| Formula | Symmetry | System | Theory | Remark | Result |
|---|---|---|---|---|---|
| amorphous HfO2 surface with an OH density of 6.7 nm⁻² | - | H2O adsorbed on a full inhibitor layer of methanesulfonic acid (bound by MeSO3H + OH* → CH3SO3* + H2O; 4.2 per nm²), 1.19 nm² supercell, gas pressure 10 Pa | transition-state theory on ωB97M-V//r²SCAN+rVV10 | r2SCAN+rVV10 missed its lab check on layers' densities and losses; one patch of a glass that a learned potential made | log10(equilibrium coverage) of the molecularly adsorbed species at 250 °C, as a fraction of sites and with reactions neglected -3.0 |
| gas-phase dissociative electron attachment e⁻ + SiH2(NCMe) → SiH(NCMe) + H⁻ | - | NCMe: acetonitrile | PBE0-D3(BJ)//ωB97X-D3(BJ) | not checked against measurements | 0 K thermochemical threshold energy 2.35 eV |
| hexagonal Ru | P63/mmc, #194 | Cl(i) center, most stable configuration, Cl chemical potential from HCl (reactant) and H2 (product) | PBEsol on rescaled r²SCAN geometries | not checked against measurements; the small cell strains the interstitial, raising its energy | solution energy without ZPE correction 7.56 eV; solution energy including r2SCAN zero-point energy 7.59 eV |
| cubic CoSi2 | Fm-3m, #225 | Sb(Si) center | r²SCAN | not checked against measurements | defect formation energy relative to the lowest-energy Sb site at the Co-rich limit where a native defect becomes spontaneous 0.00 eV; defect formation energy relative to the lowest-energy Sb site at the Si-rich limit where a native defect becomes spontaneous 0.00 eV; formation energy above that of the most favorable Sb site, for chemical potentials at the middle of their allowed range 0.00 eV |
| cubic Cu | Fm-3m, #225 | decohesion at a (111) layer of selenium atoms substituting for copper, 1 Se per 4 primitive in-plane unit cells (planar density 4.52 × 10¹⁴ cm⁻²), electrically neutral cell, fracture plane between layers initially 2.06 Å apart | RPBE on rescaled r²SCAN geometries | not checked against measurements | relaxed work of separation W_sep (both surfaces combined) 1.183 J/m^2 |
| hydroxylated monoclinic ZrO2(-111), with 4.5 bridging OH per nm² | - | inhibitor layer of pyridine (bound by pyridine → pyridine*), 1.33 nm² cell | ωB97M-V//r²SCAN+rVV10 | r2SCAN+rVV10 missed its lab check on layers' densities and losses; this layer may not form | mean reaction energy of the molecules added between 0 and 0.8 per nm² -1.26 eV; mean reaction energy of the molecules added between 0.8 and 1.5 per nm² -1.28 eV; mean reaction energy of the molecules added between 1.5 and 2.3 per nm² -1.32 eV; mean reaction energy of the molecules added between 2.3 and 3 per nm² -1.29 eV; mean reaction energy of the molecules added between 3 and 3.8 per nm² -1.18 eV; mean reaction energy of the molecules added between 3.8 and 4.5 per nm² -0.76 eV |
| O-vacancy defect in a-In-Ga-Zn-O of metal composition In:Ga:Zn = 2:1:3 (atomic) | - | site mean | HSE06 (relaxed in HSE06) | a learned potential made the glass; probably too shallow; leaves out levels buried in the valence band, so may be too shallow; some of its traps are shallow in r2SCAN, and may ionise in a larger cell | EKS − E_CBM for the filled defect level, q = 0 -1.13 eV |
| aqueous WO2(OH)-OWO2OH + H3PO4 reaction (W–O cleavage, WO3 cluster model) | - | with 3 extra explicit water molecules and 1 M etchant, route where the new group first attaches to the metal | r²SCAN-D4/SMD//B3LYP-D4 | this method missed its lab check; the change with temperature is unreliable; rough, as its top isn't a saddle; the metal has fewer neighbors than in many solids, so may react far more easily than its film; the metal may hold too few waters; ωB97M-V's barriers on metals are below measured ones; forms with a further bridge, which can be much lower, were left out | log10 of the Eyring rate constant per bond (s⁻¹) at 80 °C and 1 M etchant 7.7; log10 of the Eyring rate constant per bond (s⁻¹) at 160 °C and 1 M etchant 8.6 |